Simulation summary

At the RPBE//rev-vdW-DF2 level, the reaction RuO(OH)* → RuO* + OH* on Al-terminated RuAl(100) (remark: this method puts whole depositions too far uphill) shows a reaction energy (each species adsorbed separately) of 0.11 eV.
According to ωB97M-V//r2SCAN+rVV10 with a CCSD(T) cluster correction, the etch step (*O)Si(CH3)3 + FNO(g) → (*O)SiF(CH3)2 + CH3(NO)(g) (FNO replacing CH3) on trimethylsilylated α-cristobalite SiO2(101) with 2.4 OSiMe3 and 2.4 OH per nm² (periodic surface cell, 1.63 nm² in area) (remark: not checked against measurements) has an adsorption energy before reaction (negative if bound) of -0.13 eV and a reaction energy (from the separated reactants to the separated products) of -2.18 eV.
At the PBEsol (partly with r2SCAN force constants) + T-matrix and Boltzmann transport level, a Pt-for-Si substitution (Pt_Si) in 4H-CSi (hexagonal Si position in the 4H lattice, charge q = -1, 3 unpaired e⁻, free-carrier scattering omitted, defects at 1E20/cm3, directional avg.) (remark: the same calculation in r2SCAN missed its lab check on dopants that give free carriers; the defect's scattering is probably a little low; leaves out scattering by the defect's spin or reorientation; from a small supercell, whose images affect the defect strongly) shows a lattice thermal conductivity at 300 K (free paths limited by boundaries to 20 nm) of 24.6 W/(m K), a lattice thermal conductivity at 300 K (free paths limited by boundaries to 100 nm) of 52.4 W/(m K) and a lattice thermal conductivity at 300 K (free paths limited by boundaries to 1000 nm) of 81.9 W/(m K).
At the RPBE level, Rh/Rh(100), single adatom at a close-packed step (remark: the same calculation in r2SCAN+rVV10 missed its lab check on metal adatoms) shows an adsorption energy at the step's foot, from the free atom (negative if bound) of -4.719 eV.
At the r2SCAN+rVV10 level, WCl6 adsorbed on Ir(111), with a quarter layer of O in fcc hollows (2×2) (coverage 0.98 per nm², intact) (remark: partly dissociated, with a bond stretched by over 18%; at best metastable, as a reacted form is lower in r2SCAN+rVV10) shows a shortest bond from adsorbate Cl to surface Ir of 2.40 Å and a largest change in W-Cl bond length on adsorption of 0.471 Å.
At the r2SCAN+rVV10//rev-vdW-DF2 level, solid Hf(C11H19O4)2(OtBu)2 (C11H19O4 has SMILES CC(C)(C)OC(=O)C=C([O-])OC(C)(C)C) (hypothetical molecular solid isotypic with the zirconium analogue, ordered approximant of a disordered crystal, P-1, Z(primitive) = 4) (remark: the same calculation in rev-vdW-DF2 missed its lab check on differences between like compounds) shows a static sublimation energy (no vibrations) of 163.4 kJ/mol and a sublimation enthalpy at 298 K (estimated as the static energy minus 2RT) of 158.5 kJ/mol.
At the r2SCAN+rVV10 level, the reaction Hf* + 4 F* + HNMe2(g) → Hf vacancy + HfF3(NMe2)(g) + HF(g) at a top Hf atom (originally bonded to 6 F) on HfF4 in the amorphous phase (periodic surface cell, 1.39 nm² in area) (remark: this method missed its lab check on which materials etch; one site of one small amorphous model) shows an overall reaction energy per atom removed of 4.10 eV.
At the optB88-vdW//rev-vdW-DF2 level, AlH3Cl* on Co(0001) (remark: the same calculation in rev-vdW-DF2 missed its lab check) shows a formation energy (against Al(s), HCl(g) and H2(g)) of -3.35 eV.
According to optB88-vdW//rev-vdW-DF2, the reaction Al(CH3)3Cl* → Al(CH3)2Cl* + CH3* on Al/Ni-terminated NiAl(110) (remark: this method puts whole depositions too far uphill) has a reaction energy (each species adsorbed separately) of -0.41 eV.
At the DLPNO-CCSD(T)/CBS//B3LYP-D4 plus ωB97M-V/SMD solvation level, the aqueous cleavage of the Si-Si bond of SiH(SiH3)2-SiH3 (a cluster model of silicon) by HF2⁻ (3 further explicit waters, etchant at 1 mol/L, associative path) (remark: this method missed its lab check) shows a Gibbs energy of the reactant complex relative to the separated reactants (25 °C) of 34.2 kJ/mol, a Gibbs energy of the first transition state relative to the separated reactants (Si-F forms and 2 H transfers, 25 °C) of 86.5 kJ/mol, a Gibbs energy of the intermediate relative to the separated reactants (adduct, 25 °C) of 79.6 kJ/mol, a Gibbs energy of the second transition state relative to the separated reactants (Si-Si breaks and H transfer, 25 °C) of 122.7 kJ/mol and a Gibbs energy of the product complex relative to the separated reactants (25 °C) of -38.8 kJ/mol.
According to PBE0-D3(BJ), the gas-phase reaction Al(iBu)3 → Al(iBu)2 + iBu (remark: not checked against measurements) has a bond dissociation enthalpy at 298 K of 314.0 kJ/mol and a reaction entropy at 298 K and 1 bar of 217 J/(mol K).
According to DFT (r2SCAN), an In atom (bonded to 5 O; 1.98 Å from the defect) at an O vacancy (charge 0; the missing O was bonded to 1 In and 3 Zn; nearest metals Zn at 1.4 Å, Zn at 1.8 Å, In at 2.0 Å, Zn at 2.5 Å and Zn at 3.1 Å) in amorphous ternary oxide containing indium and zinc in a mole ratio of 1 to 3 (remark: not checked against measurements; a learned potential made the glass; the structure isn't a minimum in HSE06; with the core hole its sign may differ) has an initial-state In 1s binding-energy shift (relative to its element's mean in the defect-free film) of 0.52 eV and an initial-state In 1s binding-energy shift (relative to the same atom without the defect) of 0.42 eV.